When the reaction O-H* + MoCp2H2 → O-MoH2(C5H5)* + CpH (MoCp2H2 = bis(cyclopentadienyl)dihydridomolybdenum) on a-HfO2 with an OH site density of 6.7 sites/nm² (surface cell area 1.19 nm²) is calculated with rev-vdW-DF2//r²SCAN+rVV10 (remark: r2SCAN+rVV10 missed its lab check on barriers; one patch of a glass that a learned potential made), the activation barrier (from the adsorbed state) is 1.89 eV and the transition-state energy (relative to the separated reactants) is 0.80 eV.
We ran HSE06-D3(BJ)//r²SCAN+rVV10 on the reaction Ru(PhEt)(Et-chd) → Ru(PhEt)* + Et-chd (Ru(PhEt)(Et-chd) = (1-ethyl-1,4-cyclohexadiene)(ethylbenzene)ruthenium) on 4H-SiC(0001) slab with every top-layer silicon atom terminated by one hydrogen atom (surface cell area 0.98 nm²) (remark: r2SCAN+rVV10 missed its lab check on barriers; a lower path may exist; a structure isn't fully relaxed; crowded by its periodic images; on the hexagonally stacked one of this polytype's two terraces; the saddle may be that of another motion) and found that its activation barrier (from the adsorbed state) is 1.72 eV and its transition-state energy (relative to the separated reactants) is 0.79 eV.
When the reaction MoOCl4 → MoOCl3* + Cl* on Ru(0001) with 1 ML of H in fcc hollow sites (surface cell area 1.01 nm²) is calculated with RPBE//r²SCAN+rVV10 (remark: r2SCAN+rVV10 missed its lab check on barriers; crowded by its periodic images; the adsorbed molecule is an ion; the saddle may be that of another motion), the activation barrier (from the adsorbed state) is 0.56 eV.
When the reaction [C12H28NSi]* + Ru(EtCp)2 → EtCp* + [C12H28NSi]Ru(EtCp)* (Ru(EtCp)2 = bis(ethylcyclopentadienyl)ruthenium) at a full inhibitor layer of (dimethylamino)dimethyl(octyl)silane (bound by SiMe2(nOct)(NMe2) → SiC12H28N* + ½ H2; 1.1 per nm²) on bare (100) face of TiN (surface cell area 1.78 nm²) is calculated with r²SCAN+rVV10 (remark: not checked against measurements; from a constrained structure, not a true saddle; its electronic state is in doubt), the activation barrier (from the adsorbed state) is 5.50 eV.